Simulation summary

Compound, Space group, Functional, First-step aluminum uptake by weight of starting material [%]
Y₄CoSe₃, P2/c, r2SCAN, 1.7